First-principles data

- MgAu2Al (space group P63/mmc): r2SCAN C$_{abs}$/V of a small sphere in water (400–700 nm) 18 μm²/μm³, C$_{abs}$/V of a small sphere in water (700–1350 nm) 5.7 μm²/μm³
- LiLuCu2As2 (space group P-3m1): r2SCAN C$_{abs}$/V of a small sphere in water (400–700 nm) 11 μm²/μm³, C$_{abs}$/V of a small sphere in water (700–1350 nm) 2.8 μm²/μm³
- SrIr$_2$Ga$_2$ (space group P4/nmm, #129): r2SCAN C$_{abs}$/V of a small sphere in water (400–700 nm) 16 μm²/μm³, C$_{abs}$/V of a small sphere in water (700–1350 nm) 5.2 μm²/μm³
- Y$_2$SnBi (space group Cmcm, #63): r2SCAN+rVV10 C$_{abs}$/V of a small sphere in water (400–700 nm) 12 μm²/μm³, C$_{abs}$/V of a small sphere in water (700–1350 nm) 5.7 μm²/μm³
- YMgAu (space group P$\bar{6}$2m, #189): r2SCAN C$_{abs}$/V of a small sphere in water (400–700 nm) 23 μm²/μm³, C$_{abs}$/V of a small sphere in water (700–1350 nm) 6.0 μm²/μm³
- PdPt4Cu4 (space group I4/mmm): r2SCAN C$_{abs}$/V of a small sphere in water (400–700 nm) 17 μm²/μm³, C$_{abs}$/V of a small sphere in water (700–1350 nm) 3.2 μm²/μm³
- Sc6Bi2Sb3Te (space group C2/m): r2SCAN+rVV10 C$_{abs}$/V of a small sphere in water (400–700 nm) 12 μm²/μm³, C$_{abs}$/V of a small sphere in water (700–1350 nm) 5.1 μm²/μm³
- La$_8$Ga$_2$Bi (space group C2/m, #12): r2SCAN C$_{abs}$/V of a small sphere in water (400–700 nm) 17 μm²/μm³, C$_{abs}$/V of a small sphere in water (700–1350 nm) 4.0 μm²/μm³
- ScZrS$_3$ (space group P2$_1$/m, #11): r2SCAN C$_{abs}$/V of a small sphere in water (400–700 nm) 6.1 μm²/μm³, C$_{abs}$/V of a small sphere in water (700–1350 nm) 13 μm²/μm³
- SrIrO$_3$ (space group C2/c, #15): r2SCAN C$_{abs}$/V of a small sphere in water (400–700 nm) 20 μm²/μm³, C$_{abs}$/V of a small sphere in water (700–1350 nm) 10 μm²/μm³
- DyNiIn (space group P-62m): r2SCAN C$_{abs}$/V of a small sphere in water (400–700 nm) 15 μm²/μm³, C$_{abs}$/V of a small sphere in water (700–1350 nm) 6.3 μm²/μm³
- Sc$_3$Zr$_2$Al (space group Cmmm, #65): r2SCAN C$_{abs}$/V of a small sphere in water (400–700 nm) 18 μm²/μm³, C$_{abs}$/V of a small sphere in water (700–1350 nm) 4.2 μm²/μm³
- La2RhGe2 (space group C2/m): r2SCAN C$_{abs}$/V of a small sphere in water (400–700 nm) 16 μm²/μm³, C$_{abs}$/V of a small sphere in water (700–1350 nm) 6.1 μm²/μm³
- Sc$_2$PtAu (space group Fm$\bar{3}$m, #225): r2SCAN C$_{abs}$/V of a small sphere in water (400–700 nm) 30 μm²/μm³, C$_{abs}$/V of a small sphere in water (700–1350 nm) 6.3 μm²/μm³
- Hf$_6$IrSn$_2$ (space group P$\bar{6}$2m, #189): r2SCAN C$_{abs}$/V of a small sphere in water (400–700 nm) 15 μm²/μm³, C$_{abs}$/V of a small sphere in water (700–1350 nm) 5.1 μm²/μm³
- Ti$_2$VMo$_3$ (space group Cmmm, #65): r2SCAN C$_{abs}$/V of a small sphere in water (400–700 nm) 12 μm²/μm³, C$_{abs}$/V of a small sphere in water (700–1350 nm) 4.3 μm²/μm³